DFT-HSE06 run on Sr2Sb2Te [I4/mmm], (100) surface, 4.3 Å film finished: CBM depth below vacuum = 3.02 eV
TASK run on SnPbS2 [Pmmn], (100) surface, 4.1 Å film finished: ionisation energy = 4.94 eV
DFT-HSE06 run on Cu2ZnSnSe2Te2 [Fmm2], neutral Se vacancy, 32-atom cell finished: density of states N(E) averaged over approximately EF ± 0.4 eV = 0.044 states/eV per atom
DFT-HSE06 run on Rh5V4, (100)-oriented film, about 8 Å thick ({110} on the underlying cubic axes), with Ru for the outermost Rh finished: calculated band gap Eg = 0.00 eV
DFT-HSE06 run on Au2Ni7 [P-31m], neutral Au vacancy, 27-atom cell, Au-rich (remark: doubtful: it includes the strain energy of another functional's geometry) finished: ΔEf = 0.39 eV
DFT-r2SCAN run on Fe2LaSi, (11-20)-oriented film, about 8 Å thick (on the ordered crystal's own axes), with Ni for the outermost Fe finished: density of states N(E) averaged over approximately EF ± 0.2 eV = 0.705 states/eV per atom, spin polarization near EF = -23.78 %, largest on-site spin moment = 2.424 μ_B
HSE12s run on La2Pd6Al [P-3m1], (10-10) surface, 9.9 Å film finished: work function = 3.12 eV
DFT-r2SCAN run on Nb3V8Mo [P3m1], Ti substituting for Nb (next to 4 Nb and 12 V), 1 in 9 finished: substitutional energy = 0.30 eV
DFT-PBEsol run on TiVMo2N4 [P-6m2], (11-20) surface, 4.2 Å film finished: work function = 3.84 eV
r2SCAN+rVV10 run on Pd2HfMg [Fm-3m], Mn substitutional on Hf, 1 in 8 finished: density of states N(E) averaged over approximately EF ± 0.4 eV = 0.540 states/eV per atom, spin polarization near EF = -2.04 %, total spin magnetic moment of the cell = 4.215 μ_B, largest on-site spin moment = 4.350 μ_B
DFT-PBEsol run on YNaP2O7 [P21], Ca substitutional on Na, 1 in 4 finished: unit-cell parameter a = 7.101 angstrom, b-axis lattice constant = 5.367 angstrom, c lattice constant = 8.732 angstrom, ⟨dNN⟩ (dopant site, 6-fold coordination) = 2.441 angstrom, lattice volume change on a per-atom basis = 0.647 %
N12 run on InGa2Al5N8 [C222], neutral H interstitial, 32-atom cell finished: power reflection coefficient at 589 nm = 12.03 %, n at 589 nm = 2.056, absorption index k at 589 nm = 0.096, n at 193 nm = 2.767, absorption index k at 193 nm = 1.353
DFT-PBEsol run on Al3Ni2Ti [P4/mmm], Mn substitutional on Ti, 1 in 4 finished: density of states N(E) averaged over approximately EF ± 0.4 eV = 0.552 states/eV per atom, spin polarization near EF = 2.08 %, total spin magnetic moment of the cell = 2.354 μ_B, largest on-site spin moment = 2.637 μ_B
DFT-PBEsol run on IrMgSrO6 [P312] (remark: without LO-TO splitting) finished: highest phonon wavenumber at q = 0 (without LO–TO splitting) = 754 cm⁻¹
MN15 run on B-type Sc2O3, Cu substitutional on Sc (site 2 of 3), 1 in 12 (remark: doubtful) finished: calculated largest gap near EF = 4.300 eV [observed: undoped Sc2O3 (Ia-3): band gap 6.0 eV (approximate)]
rVV10 run on SnZrHfS6 [R3], atomically thin sheet, 3 layers finished: ionisation energy = 6.63 eV
r2SCAN+rVV10 run on Na2FrSbS4 [I-42m], Sn substitutional on Sb, 1 in 4 finished: substitutional energy = 0.62 eV
TM run on Ba3SrMg4 [P4/mmm], neutral H interstitial, 32-atom cell, from the pure elements (remark: doubtful: it includes the strain energy of another functional's geometry) finished: ΔEf = -0.53 eV
r2SCAN+SOC run on VTi3C2Sb2 [P3m1], (11-20) surface, 8.0 Å film (remark: doubtful: it includes the strain energy of another functional's geometry) finished: surface energy = 1.71 J/m^2
DFT-HSE06 run on Mg2LaTaN4 [Pmn21], As substituting for N (site 1 of 3), 1 in 16 finished: calculated largest gap near EF = 3.172 eV, calculated HOMO-LUMO gap = 3.172 eV
DFT-PBEsol run on TiRhP [P-62m], (10-10) surface, 10.8 Å film finished: density of states N(E) averaged over approximately EF ± 0.2 eV = 0.988 states/eV per atom
DFT-r2SCAN run on FrAgSnCl5F [P1] finished: bulk modulus B0 = 12 GPa
rMS-RPBEl run on Cr2W3N5 [P-6m2], neutral N vacancy (next to 6 W), 40-atom cell finished: density of states N(E) averaged over approximately EF ± 0.4 eV = 0.662 states/eV per atom
optPBE-vdW run on ZnCu3Au12 [P4/mmm], neutral Cu-on-Au antisite defect (site 5 of 5), 32-atom cell, from the pure elements (remark: doubtful: it includes the strain energy of another functional's geometry) finished: ΔEf = -0.22 eV